Simulation summary

## La3Pd2Au4 (C2/m)
DFT (r2SCAN) results
dip position in the reflection spectrum: 580 nm
reflectivity at the bottom of the spectral dip: 34 %

## tetragonal ZnFe4Ti3 (P4/mmm, no. 123)
DFT (r2SCAN) results
dip position in the reflection spectrum: 480 nm
reflectivity at the bottom of the spectral dip: 47 %

## La2Rh4CuGa3 (P-4m2)
DFT (r2SCAN) results
dip position in the reflection spectrum: 440 nm
reflectivity at the bottom of the spectral dip: 50 %

## Heusler InTiNi2
DFT (r2SCAN) results
dip position in the reflection spectrum: 520 nm
reflectivity at the bottom of the spectral dip: 44 %

## PtInSb (F-43m)
DFT (r2SCAN) results
dip position in the reflection spectrum: 670 nm
reflectivity at the bottom of the spectral dip: 42 %

## tetragonal IrRhSc2 (P4/mmm, no. 123)
DFT (r2SCAN) results
dip position in the reflection spectrum: 410 nm
reflectivity at the bottom of the spectral dip: 28 %

## Ta2Rh5Pt (Pbam)
DFT (r2SCAN) results
dip position in the reflection spectrum: 720 nm
reflectivity at the bottom of the spectral dip: 52 %

## cubic GaRuCoCr (F-43m, no. 216)
DFT (r2SCAN) results
dip position in the reflection spectrum: 440 nm
reflectivity at the bottom of the spectral dip: 54 %

## La3Pd2Zn2Si4 (Immm)
DFT (r2SCAN) results
dip position in the reflection spectrum: 650 nm
reflectivity at the bottom of the spectral dip: 45 %

## rhombohedral Zn2CuBa (R-3m, no. 166)
DFT (r2SCAN) results
dip position in the reflection spectrum: 420 nm
reflectivity at the bottom of the spectral dip: 27 %

## Cr2CoB2 (Immm)
DFT (r2SCAN) results
dip position in the reflection spectrum: 420 nm
reflectivity at the bottom of the spectral dip: 51 %

## monoclinic Bi2SnSe (P2_1/m, no. 11)
r²SCAN+rVV10 results
dip position in the reflection spectrum: 480 nm
reflectivity at the bottom of the spectral dip: 50 %